According to DFT (r2SCAN), Mn2Sr2OTe2F2 [No. 139] has a lowest optical phonon at the zone centre (negative if imaginary) of 70.70 cm⁻¹.
According to hybrid DFT (HSE06), ordered CdSe0.6Te0.4 [No. 44] has a lowest optical phonon at the zone centre (negative if imaginary) of 32.70 cm⁻¹.
According to GFN1-xTB (tight binding), AlGa3BP5 [No. 44] has a lowest optical phonon at the zone centre (negative if imaginary) of 68.66 cm⁻¹.
According to PET-OMat-S (machine-learned potential), ZnPtTi4 [No. 123] has a lowest optical phonon at the zone centre (negative if imaginary) of 95.21 cm⁻¹.